crystal; space group; case; theory; result
Al3PAs2; P3m1; +2% strain applied along the [1-100] axis; DFT (r2SCAN); "cell parameter a 4.019 angstrom; c-axis lattice parameter 9.679 angstrom; mass density 3.253 g/cm3; average nearest-neighbor distance 2.416 angstrom; smallest first-neighbour distance of arsenic 2.446 angstrom; longest As–X distance (X = first-shell neighbor) 2.460 angstrom"
GaAsSiTe; P3m1; -; PBEsol0; theoretical VBM–CBM gap 1.36 eV
SnNi5; Cmmm; -; rev-vdW-DF2; "density of electronic states g(E) within roughly 0.2 eV on either side of the Fermi level 1.415 states/eV per atom; largest local magnetic moment (spin contribution) 0.024 μ_B"
Al5GaAs6; Pmm2; -; hybrid DFT (HSE06); theoretical VBM–CBM gap 2.09 eV